First-principles data

Formula	Space group	Case	Theory	Remark	Result
a-SiO2 carrying 1.4 free OH nm⁻²	-	reaction Si(Me2amd)2* + H(Me2amd)(g) → Si(Me2amd)3* + H* (on O) (Me2amd = N,N'-dimethylacetamidinate) at a top Si atom (originally bonded to 4 O), 1.45 nm² surface cell	ωB97M-V//r2SCAN+rVV10	not checked against measurements; a state may be metastable; another Si also takes a fifth neighbour, which the equation doesn't show; one patch of a glass that a learned potential made; the site is in a strained three-membered ring; the surface is metastable, as it has a lower form	reaction energy of ligand uptake 0.08 eV
rupture of the Si–N bond of Si(NHSiH3)(OH)2-NHSiH3 (a molecular model of silicon nitride) by the HF2⁻ anion together with the NH4⁺ cation in water	-	1 M pre-complexed etchant, +3 explicit H2O, associative route	PBE0-D3(BJ)/SMD//B3LYP-D4	this method missed its lab check; the change with temperature is unreliable; ωB97M-V's Si-N barriers are far below those from measured etch rates	lg(k/s⁻¹) per bond from Eyring theory at 80 °C and c(preassociated etchant) = 1 mol/L 3.6
reactant complex of the gas-phase abstraction Pt(CH3)2(cod) + O → Pt(cyclo[CH2CH2CHCHCH2CHCHCH])(CH3)2 + OH	-	triplet; cod: 1,5-cyclooctadiene	r2SCAN-D4//ωB97X-D3(BJ)	not checked against measurements	ΔH_298 with respect to the isolated reactants -108.6 kJ/mol
ZnGaInO4	P2/m, #10	tungsten–vacancy complex (W_In–V_Ga), Ga and Zn ordered in rows, charge -1, spin 1/2, on the In site with 6 O at a mean 2.19 Å, about C1 symmetry, nucleus: In with 6 O at 2.12 to 2.26 Å, 3.34 Å from the atom with the most spin	r2SCAN on HSE06 geometries	sensitive to the k-mesh; the isotropic part lacks core polarization	isotropic hyperfine coupling constant a_iso for ¹¹⁵In 421 MHz; axial hyperfine parameter b for indium-115 (with A∥ = a + 2b) 4.49 MHz